Computed values

1. clean (010) face of orthorhombic NiSi (Pnma, shortest axis b), surface Ni atom (bonded to 4 Si, and to S of the adsorbate; 0.2 Å above the adsorbate-free surface's top heavy atom; one of 2 alike) beside intact adsorbed H2S, coverage 0.89 per nm²: r2SCAN ΔSCF on r2SCAN+rVV10 geometries (remark: its lab check passed, but had no case like this; the thin slab distorts; the surface is metastable, as it has a lower form; its calibration, in a metal, may not carry over; at best metastable, as a reacted form is lower; a bond of the surface opens) nickel 2p3/2 electron binding energy below the Fermi level after calibration against a single experimental peak 852.96 eV
2. clean NiAl(110), surface Ni atom (bonded to 6 Al and 4 Ni, and to Ga of the adsorbate; 0.2 Å below the adsorbate-free surface's top heavy atom; one of 2 alike) beside reacted GaEt3 (split into C4H10Ga (on Al and Ni) and C2H5 (on Al and Ni)), coverage 1.08 per nm²: PBEsol ΔSCF on r2SCAN+rVV10 geometries (remark: its lab check passed, but had no case like this; other products may be lower) nickel 2p3/2 electron binding energy below the Fermi level after calibration against a single experimental peak 852.78 eV, Ni 2p3/2 core-level shift with respect to the substrate line -0.09 eV